According to PBE, the (0001) surface of rhombohedral Sb (R-3m) (11.1 Å film) (remark: doubtful) has a density of states within about 0.2 eV of the Fermi level of 0.063 states/eV per atom.
At the PBEsol level, O substituting for C (next to 3 Ge and 1 Si) in GeSi3C (P1) (1 in 6) shows a lattice constant a of 3.614 Å, a lattice constant b of 5.023 Å, a lattice constant c of 9.436 Å, a mean distance from the doped site to its 4 nearest neighbours of 2.187 Å and a change in volume per atom of -0.079 %.
According to revPBE, the (001) facet of alpha-WSi₂ (15.6 Å thick film) has a density of states within about 0.2 eV of the Fermi level of 0.357 states/eV per atom.
According to PBEsol, the point defect Ba_Rb in vacancy-ordered double perovskite Rb₂SnBr₆ (1 out of 8) has a substitution energy of -1.89 eV.
At the r²SCAN level, Ti substituting for In in chalcopyrite CuInSe2 (I-42d) (25% Ti) shows a net spin moment of the cell of 0.979 μB and a largest spin moment on one atom of 0.804 μB.
At the PBEsol level, the (100) surface of BaSrSi4 (I-4m2) (9.0 Å film) shows a surface energy of 0.84 J/m².
According to PBE, the (112̄0) facet of trigonal InAl₂P₃ (P3m1) (4.0 Å thick film) has an ionization potential of 5.85 eV.
At the MACE-MPA-0 (machine-learned potential) level, cubic CsRbLiInCl₆ (F4̄3m) shows a shear modulus (Hill average) of 8.00 GPa, a Young's modulus (Hill average) of 21.26 GPa, a highest zone-centre vibration of the computed cell of 272.8 cm⁻¹, a Poisson's ratio (Hill average) of 0.329, a longitudinal speed of sound in a polycrystal of 3.111 km/s and a transverse speed of sound in a polycrystal of 1.570 km/s.
According to PBE, trigonal PdNiBiSb (P3m1) has a density of states within about 0.2 eV of the Fermi level of 0.592 states/eV per atom and a mean Fermi velocity of 6.191 10⁵ m/s.
Experiment gives Fe0.60Ni0.40 (alloy, Fm-3m) a bulk modulus of 129 GPa (paramagnetic-state modulus). According to EAM (force field), Fe3Ni2 (C2/m) has a bulk modulus of 212 GPa.
At the HSE06@PBE level, tetragonal LaYGa₂O₆ (I4̄2m) shows a computed band gap of 5.50 eV.
According to PBEsol, the point defect V_Si⁰ (site 2 of 5) in triclinic Si₅Ge₃ (P1) (32-atom supercell, Ge-rich conditions) has a formation energy of 3.01 eV.
According to HSE06@PBE, a neutral Te vacancy (site 3 of 5) in MgZn4Te5 (Cm) (30-atom cell) has a computed widest gap near the Fermi level of 1.772 eV and a computed gap between filled and empty levels of 1.772 eV.
According to AM05, the point defect P_C in H-phase Ti₂AlC (1 out of 8) has a density of states within about 0.4 eV of the Fermi level of 0.422 states/eV per atom.
According to LDA, a freestanding sheet of AlN has an ionization potential of 5.62 eV.
According to PBEsol, monoclinic TaNb₂MoAs₈ (Cm) has a lattice constant a of 13.58 Å, a lattice constant b of 3.351 Å, a lattice constant c of 9.272 Å and a β of the conventional cell of 97.14 °.